Calculated properties

Q: What does HSE06-D3(BJ)//r2SCAN+rVV10 with a CCSD(T) cluster correction give for the reaction SnH3* + H* → SnH2* + H2(g) (elimination from an adsorbed fragment; the group's H leaves with the other site's H) at two bonded surface atoms (Ge-SnH3 and Ge-H) on H-terminated Ge(110) except at the reaction site (1.36 nm² supercell) (remark: not checked against measurements)?
A: The reaction energy including product desorption is 1.41 eV, the reaction energy to the adsorbed products, before desorption is 1.33 eV and the desorption energy of the gas-phase product is 0.07 eV.

Q: What does optB88-vdW//rev-vdW-DF2 give for the reaction NiCp(NO)* → Ni(NO)* + (Cp)* on Ni/Si-terminated NiSi(010) (axes b < a < c) (remark: this method puts whole depositions too far uphill)?
A: The reaction energy E_rxn, non-interacting separate adsorbates is -0.34 eV.

Q: What does rev-vdW-DF2 give for the reaction CH2CHCH2O* → CH2CHCH2* + O* on Ni(111) (remark: not checked against measurements)?
A: The reaction energy E_rxn, non-interacting separate adsorbates is -0.69 eV.

Q: What does RPBE//rev-vdW-DF2 give for CHCHCH(ads) → C2H2(ads) + CH(ads) on η2-phase CuAl(001), Al/Cu-terminated, Miller indices referred to axes b < c < a (remark: not checked against measurements)?
A: The reaction energy E_rxn, non-interacting separate adsorbates is 0.57 eV.

Task: estimate the HSE06-D3(BJ)//r2SCAN+rVV10 result for the reaction Cl* + H* → HCl(g) (recombinative desorption) at two bonded surface atoms (Ga-Cl and Sb-H) on otherwise clean GaSb(110) (1.58 nm² cell) (remark: not checked against measurements).
Answer: reaction energy including product desorption 1.19 eV, reaction energy to the adsorbed products, before desorption 0.85 eV and desorption energy of the gas-phase product 0.34 eV

Q: What does r2SCAN+rVV10//rev-vdW-DF2 give for *CH3N(CH3)CH2CH2NCH2 → *CH3N(CH3)CH2CH2NCH + *H on Ni2Al3(10-11) (Al-terminated) (remark: not checked against measurements)?
A: The reaction energy E_rxn, non-interacting separate adsorbates is -0.33 eV.

Q: What does optB88-vdW//rev-vdW-DF2 give for loss of a C atom from CHCC* to the Hf/N-terminated HfN(100) surface, leaving CHC* + C* (remark: not checked against measurements)?
A: The reaction energy E_rxn, non-interacting separate adsorbates is 1.16 eV.

Q: What does r2SCAN+rVV10 give for the reaction Si-O + HBr → Si-Br + H-O of one molecule with one Si-O bond in MgSiO3 (amorphous) (at one 1.66 Å bond picked for a low transition state and for a low product, with the attacked Si bonded to 4 O, and the leaving O to 1 Si and 2 Mg at angles of 93° and 115° to the bond) (remark: this method missed its lab check on reaction energies; a learned potential made the glass; other bonds change too; the search is unsure in glasses with a metal; the molecule splits at another bond first; the attacked bond doesn't fully break; counted from a lower form of the glass)?
A: The energy of the product minus that of the free molecule plus the empty glass is 0.47 eV.

Task: estimate the RPBE//rev-vdW-DF2 result for the reaction Si3H8* + Br* -> SiH3SiH2SiH2* + HBr* on silicon-terminated NbSi2(10-12) precovered with 6.5 Br/nm² (supercell area of 1.53 nm²) (remark: not checked against measurements; the surface itself rearranges; an adsorbed state may be short-lived).
Answer: reaction energy E_rxn, non-interacting separate adsorbates 0.72 eV

Q: What does rev-vdW-DF2 give for CNH2* dissociation into NH2* and C* on the Si-terminated Mo5Si3(110) surface (remark: not checked against measurements)?
A: The reaction energy E_rxn, non-interacting separate adsorbates is 0.01 eV.

Task: estimate the optB88-vdW//rev-vdW-DF2 result for dissociation of adsorbed SiI into adsorbed I and Si on Si-terminated HfSi(210), lattice axes ordered b < c < a (remark: not checked against measurements).
Answer: reaction energy E_rxn, non-interacting separate adsorbates -0.33 eV

Task: estimate the r2SCAN on r2SCAN+rVV10 geometries result for the reaction La-O + NH3 → La-NH2 + H-O of one molecule with one La-O bond in amorphous La2O3 (at one 2.36 Å bond picked as typical, with the attacked La bonded to 6 O, and the leaving O to 4 La at angles of 100°, 120° and 133° to the bond) (remark: the same calculation in r2SCAN+rVV10 missed its lab check on reaction energies; a learned potential made the glass; other bonds change too; the search is unsure in glasses with a metal; the attacked bond doesn't fully break).
Answer: energy of the product minus that of the free molecule plus the empty glass 0.67 eV

Task: estimate the rev-vdW-DF2 result for the reaction H2* + Cl* → HCl* + H* on Si-terminated PtSi(011) (axes b < a < c) precovered with 6.3 Cl per nm² (supercell area of 1.58 nm²) (remark: not checked against measurements; the layer rearranges into a higher form than its reference, and a lower one may exist; the surface itself rearranges).
Answer: reaction energy E_rxn, non-interacting separate adsorbates 0.03 eV

Task: estimate the r2SCAN+rVV10//rev-vdW-DF2 result for the reaction Al(CH3CH(CH2)CH3)2(CH2CHCH2)* → Al(CH3CH(CH2)CH3)(CH2CHCH2)* + CH3CH(CH2)CH3* on Al-terminated NiAl(100) (remark: this method puts whole depositions too far uphill).
Answer: reaction energy E_rxn, non-interacting separate adsorbates -0.57 eV

Q: What does rev-vdW-DF2 give for the reaction CH3CH2OH* → CH3CH2O* + H* on Ru(0001) precovered with 9.8 CO per nm² (1.02 nm² cell) (remark: not checked against measurements)?
A: The reaction energy E_rxn, non-interacting separate adsorbates is -0.33 eV.

Q: What does optB88-vdW//rev-vdW-DF2 give for the reaction HI* → H* + I* on Mo(110) precovered with 2.3 (Cp) per nm² (supercell area of 1.75 nm²) (remark: not checked against measurements)?
A: The reaction energy E_rxn, non-interacting separate adsorbates is -2.54 eV.

Q: What does RPBE//rev-vdW-DF2 give for the reaction Si3H8* → SiH3SiH2SiH2* + H* on Co/Si-terminated CoSi(100) precovered with 1.3 iPr-amd per nm² (1.56 nm² cell, iPr-amd: N,N'-diisopropylacetamidinate) (remark: not checked against measurements; an adsorbate has partly split; an adsorbed state may be short-lived; it may split as it lands)?
A: The reaction energy E_rxn, non-interacting separate adsorbates is 0.01 eV.

Q: What does r2SCAN+rVV10 give for the reaction Cl* + H* → HCl(g) (recombinative desorption) at two neighbouring rebonded atoms at a step's foot (Si-Cl and Si-H) on 2×1-reconstructed Si(001) with rebonded SB steps, otherwise H-terminated (4.73 nm² supercell) (remark: not checked against measurements)?
A: The reaction energy including product desorption is 3.18 eV.

Task: estimate the rev-vdW-DF2 result for cyclo[C(CH2CH3)CH2CH2CH2CH]* + * → cyclo[C(CH2CH3)CH2CH2CHCH]* + H* over Rh(100) (remark: not checked against measurements).
Answer: reaction energy E_rxn, non-interacting separate adsorbates -0.38 eV

Q: What does RPBE//rev-vdW-DF2 give for AlClF(a) → AlCl(a) + F(a) on RuAl(110)-Al/Ru (remark: this method puts whole depositions too far uphill)?
A: The reaction energy E_rxn, non-interacting separate adsorbates is 0.60 eV.

Q: What does optB88-vdW//rev-vdW-DF2 give for the reaction CH3CH2CH2* → CH3CH2CH* + H* on Si-terminated ZrSi2(021) (axes c < a < b) (remark: not checked against measurements)?
A: The reaction energy E_rxn, non-interacting separate adsorbates is 0.32 eV.

Q: What does HSE06-D3(BJ)//r2SCAN+rVV10 with a ωB97M-V cluster correction give for the reaction SnCl2(g) → SnCl2* (addition to dangling bonds; the Sn atom bridges the two sites) at the two atoms of one dimer (bare Ge and bare Ge) on otherwise Cl-covered Si(001)-2×1 (2.36 nm² cell) (remark: not checked against measurements)?
A: The E(product) − E(separated reactants) is -0.91 eV.

Task: estimate the RPBE//rev-vdW-DF2 result for Al(CH3)Cl2* → Al(CH3)Cl* + Cl* on Al/Cu-terminated θ-CuAl2(101) (remark: this method puts whole depositions too far uphill).
Answer: reaction energy E_rxn, non-interacting separate adsorbates -0.01 eV

Task: estimate the r2SCAN+rVV10//rev-vdW-DF2 result for SiH3Cl* → SiH2Cl* + H* on Mo3Si(110), Si-terminated, 3.0 CO nm⁻² precoverage (supercell area of 1.35 nm²) (remark: not checked against measurements).
Answer: reaction energy E_rxn, non-interacting separate adsorbates 0.22 eV